PdMn$_8$ (I4/mmm), on the lattice of PdNi8 / r²SCAN+rVV10 / theoretical band gap E$_g$: 0.00 eV
GaBP2 (P-4m2) / PBEsol / bulk elastic modulus: 118 GPa
Mg$_3$PbSe$_4$ (Pmmm) / PET-OMat-S (machine-learned potential) / lowest q = 0 optical phonon frequency ν$_{opt}$ (minus sign if imaginary): 32.16 cm-1
Pt2CuAl6 (P-3m1) / r2SCAN / volume per atom: 16.7 Å³/atom